First-principles data

- gas-phase dissociative ionization e⁻ + BCl(OtBu) → BCl + OtBu⁺ (rearranged) + 2 e⁻: PBE0-D3(BJ)//ωB97X-D3(BJ) (remark: not checked against measurements) thermochemical threshold at 0 K 10.30 eV
- the gas-phase ion-pair formation e⁻ + GaFCl2 → GaCl2⁺ + F⁻ + e⁻: CCSD(T)//ωB97X-D3(BJ) (remark: not checked against measurements) thermochemical threshold at 0 K 10.06 eV
- formation of the TaF3⁺/H⁻ ion pair in electron collisions with free TaHF3 molecules: PBE0-D3(BJ)//ωB97X-D3(BJ) (remark: not checked against measurements) thermochemical threshold at 0 K 10.14 eV
- dissociative electron ionisation of an isolated Sb(SiH3)2 molecule into Sb(SiH3)⁺, neutral SiH3 and 2 outgoing electrons: B2GP-PLYP-D3(BJ)//ωB97X-D3(BJ) (remark: not checked against measurements) thermochemical threshold at 0 K 10.56 eV
- gas-phase dissociative ionization e⁻ + BH2(OtBu) → BH(OtBu)⁺ + H + 2 e⁻: r²SCAN-D4//ωB97X-D3(BJ) (remark: not checked against measurements) thermochemical threshold at 0 K 10.08 eV
- the gas-phase ion-pair formation e⁻ + Hdmap → (CH3)2NCH2CHCH3⁺ (rearranged) + OH⁻ + e⁻, parent molecule: 1-dimethylamino-2-propanol: ωB97M-V//ωB97X-D3(BJ) (remark: not checked against measurements) thermochemical threshold at 0 K 7.19 eV
- the gas-phase dissociative electron attachment e⁻ + BMe2I → BMe2 + I⁻: CCSD(T)//ωB97X-D3(BJ) (remark: not checked against measurements) thermochemical threshold at 0 K 0.72 eV
- gas-phase dissociative electron attachment e⁻ + GaMe(Me-amd) → Ga(Me-amd) + CH3⁻, Me-amd: N,N'-dimethylacetamidinato: B2GP-PLYP-D3(BJ)//ωB97X-D3(BJ) (remark: not checked against measurements) thermochemical threshold at 0 K 1.31 eV